First-principles data

r2SCAN+rVV10 run on melt-quenched amorphous Si25.8B4.9Al4.2O65.2 (remark: a learned potential made the glass) finished: optical relative permittivity ε_opt = 2.22, static dielectric constant ε0 = 4.18
r2SCAN+rVV10 run on melt-quenched amorphous Si28.6Ca7.1O64.3 (remark: a learned potential made the glass) finished: optical relative permittivity ε_opt = 2.33, static dielectric constant ε0 = 5.47
r2SCAN+rVV10 run on melt-quenched amorphous AsSe (atomic ratio As:Se = 14:86) (remark: a learned potential made the glass) finished: optical relative permittivity ε_opt = 7.36, static dielectric constant ε0 = 9.58
r2SCAN+rVV10 run on melt-quenched amorphous GeSeS (atomic ratio Ge:Se:S = 8:9:83) (remark: a learned potential made the glass) finished: optical relative permittivity ε_opt = 4.81, static dielectric constant ε0 = 5.42
r2SCAN+rVV10 run on amorphous Sn65Zn35 oxide (remark: a learned potential made the glass) finished: optical relative permittivity ε_opt = 4.29, static dielectric constant ε0 = 15.2
r2SCAN+rVV10 run on amorphous Ti37Ta33Nb30 oxide (remark: a learned potential made the glass) finished: optical relative permittivity ε_opt = 4.76, static dielectric constant ε0 = 22.3
r2SCAN+rVV10 run on melt-quenched amorphous Al17Hf14.1Si5.1O63.8 (remark: a learned potential made the glass) finished: optical relative permittivity ε_opt = 3.44, static dielectric constant ε0 = 12.5
r2SCAN+rVV10 run on melt-quenched amorphous GeS (atomic ratio Ge:S = 16:84) (remark: a learned potential made the glass) finished: optical relative permittivity ε_opt = 4.41, static dielectric constant ε0 = 5.24
r2SCAN+rVV10 run on melt-quenched amorphous Si31.7Al4.7O49.6N14 (remark: a learned potential made the glass) finished: optical relative permittivity ε_opt = 2.59, static dielectric constant ε0 = 5.33
r2SCAN+rVV10 run on melt-quenched amorphous Nb8.6Te23.3O68.1 (remark: a learned potential made the glass) finished: optical relative permittivity ε_opt = 4.72, static dielectric constant ε0 = 28.8
r2SCAN+rVV10 run on melt-quenched amorphous Ti15.7Hf9Ta7.4O67.9 (remark: a learned potential made the glass) finished: optical relative permittivity ε_opt = 4.87, static dielectric constant ε0 = 22.9
r2SCAN+rVV10 run on melt-quenched amorphous Hf23.3Te10O66.7 (remark: a learned potential made the glass) finished: optical relative permittivity ε_opt = 4.34, static dielectric constant ε0 = 19.0
r2SCAN+rVV10 run on melt-quenched amorphous Hf26.3Al5.1Zr2.7O65.8 (remark: a learned potential made the glass) finished: optical relative permittivity ε_opt = 4.25, static dielectric constant ε0 = 20.3
r2SCAN+rVV10 run on melt-quenched amorphous GeTeSe (atomic ratio Ge:Te:Se = 32:29:39) (remark: a learned potential made the glass) finished: optical relative permittivity ε_opt = 9.37, static dielectric constant ε0 = 15.5
r2SCAN+rVV10 run on melt-quenched amorphous GeAsTeSe (atomic ratio Ge:As:Te:Se = 34:26:9:31) (remark: a learned potential made the glass) finished: optical relative permittivity ε_opt = 13.3, static dielectric constant ε0 = 21.1
r2SCAN+rVV10 run on melt-quenched amorphous In24.4Si8Mg7.6O60.1 (remark: a learned potential made the glass) finished: optical relative permittivity ε_opt = 3.69, static dielectric constant ε0 = 14.4